DFT results

## CaLa2Ag2Al7 (No. 166)
r2SCAN meta-GGA results
imaginary part of the interband dielectric function at 0.5 eV: 42
imaginary part of the interband dielectric function at 0.75 eV: 39
imaginary part of the interband dielectric function at 1 eV: 34
imaginary part of the interband dielectric function at 1.25 eV: 35
imaginary part of the interband dielectric function at 1.5 eV: 36
imaginary part of the interband dielectric function at 2 eV: 29

## MgTi3Rh4 (R-3m)
r2SCAN meta-GGA results
imaginary part of the interband dielectric function at 0.5 eV: 49
imaginary part of the interband dielectric function at 0.75 eV: 24
imaginary part of the interband dielectric function at 1 eV: 22
imaginary part of the interband dielectric function at 1.25 eV: 22
imaginary part of the interband dielectric function at 1.5 eV: 20
imaginary part of the interband dielectric function at 2 eV: 17

## Ca7Sn2GeN2 (Cmmm)
r2SCAN meta-GGA results
imaginary part of the interband dielectric function at 3 eV: 12
imaginary part of the interband dielectric function at 5 eV: 5.3

## MgHfNb2N4 (No. 10)
r2SCAN meta-GGA results
imaginary part of the interband dielectric function at 0.5 eV: 35
imaginary part of the interband dielectric function at 0.75 eV: 35
imaginary part of the interband dielectric function at 1 eV: 12
imaginary part of the interband dielectric function at 1.25 eV: 5.8
imaginary part of the interband dielectric function at 1.5 eV: 3.6
imaginary part of the interband dielectric function at 2 eV: 6.9

## Mn4AuS8 (F-43m)
r2SCAN meta-GGA results
imaginary part of the interband dielectric function at 3 eV: 12
imaginary part of the interband dielectric function at 5 eV: 6.3

## CuZn4Ga (I4/mcm)
r2SCAN meta-GGA results
imaginary part of the interband dielectric function at 0.5 eV: 104
imaginary part of the interband dielectric function at 0.75 eV: 89
imaginary part of the interband dielectric function at 1 eV: 47
imaginary part of the interband dielectric function at 1.25 eV: 41
imaginary part of the interband dielectric function at 1.5 eV: 37
imaginary part of the interband dielectric function at 2 eV: 28

## NpAl2 (No. 227)
r2SCAN meta-GGA results
imaginary part of the interband dielectric function at 3 eV: 17
imaginary part of the interband dielectric function at 5 eV: 9.1

## PdPt2Cu9 (No. 123)
r2SCAN meta-GGA results
imaginary part of the interband dielectric function at 3 eV: 11
imaginary part of the interband dielectric function at 5 eV: 5.0

## La2MgAg3 (P-3m1)
r2SCAN meta-GGA results
imaginary part of the interband dielectric function at 0.5 eV: 85
imaginary part of the interband dielectric function at 0.75 eV: 51
imaginary part of the interband dielectric function at 1 eV: 28
imaginary part of the interband dielectric function at 1.25 eV: 23
imaginary part of the interband dielectric function at 1.5 eV: 19
imaginary part of the interband dielectric function at 2 eV: 13

## TiAu4In (No. 47)
r2SCAN meta-GGA results
imaginary part of the interband dielectric function at 3 eV: 18
imaginary part of the interband dielectric function at 5 eV: 7.5

## Mo2AlB2 (No. 127)
r2SCAN meta-GGA results
imaginary part of the interband dielectric function at 3 eV: 26
imaginary part of the interband dielectric function at 5 eV: 11

## Y2RhSi3 (No. 69)
r2SCAN meta-GGA results
imaginary part of the interband dielectric function at 3 eV: 15
imaginary part of the interband dielectric function at 5 eV: 8.8